| Formula | Space group | Case | Theory | Remark | Result |
|---|---|---|---|---|---|
| Ir<sub>3</sub>Cr (110) surface | Pm-3m | outermost layer half a plane of CrIr, subsurface 2 Ir | r2SCAN | - | surface energy 3.19 J/m2 |
| magnesium hexafluorotitanate (MgTiF<sub>6</sub>) | R-3 | (01-12) surface, outermost layer F, subsurface 2 F, from the bulk band edges | HSE06 | - | electron affinity 4.72 eV |
| Bi<sub>2</sub>CaO<sub>4</sub> (20-1) surface | C2/m | outermost layer BiO, subsurface O, from the bulk band edges | r2SCAN | - | electron affinity 3.16 eV |
| SnBe<sub>2</sub>SiAs<sub>4</sub> | I-4 | O-on-As substitution (OAs) | r²SCAN with HSE06 band edges | - | unpaired electrons (charge +1) 0.00; unpaired electrons (charge 0) 1; unpaired electrons (charge -1) 0.00 |
| InTiZr<sub>2</sub>N (110) surface | P4/mmm | outermost layer half a plane of Zr, subsurface TiInN | r2SCAN | - | tensile surface stress averaged over directions 0.6 N/m |
| orthorhombic barium metaniobate (110) surface | C222<sub>1</sub> | outermost layer NbO<sub>2</sub>, subsurface BaNbO<sub>3</sub> | r2SCAN | - | surface energy 1.09 J/m2 |
| Sr<sub>0.371</sub>Ba<sub>0.629</sub>O<sub>2</sub> | I4/mmm | disordered solid solution | r2SCAN | - | formation energy -2.08 eV/atom |
| NaKTe | Pnma | Sr-on-K substitution (SrK), in the growth regime where the defect forms most readily | r²SCAN+rVV10 with HSE06 band edges | further charges may be stable | formation energy with Fermi level in mid gap -0.48 eV |
| Y2MgCu2 | P4/mbm | (110) surface, ending in Y over Cu | r2SCAN | - | work function 3.18 eV |
| Cd<sub>2</sub>HgS<sub>3</sub> | Cmc2<sub>1</sub> | interstitial H (H<sub>i</sub>) | r²SCAN+rVV10 with HSE06 band edges | - | transition level above valence band (+1/0) 1.60 eV; transition level below conduction band (+1/0) 0.01 eV |
| Li2SnS3 | C2/c | (101) surface, ending in Li2SnS3 over Li2SnS3 | r2SCAN | - | tensile surface stress averaged over directions 0.8 N/m |
| ZnTe | F-43m | O migration by the interstitial mechanism, zinc-blende, charge 0 | HSE06 | - | migration barrier (in all three dimensions) 1.02 eV |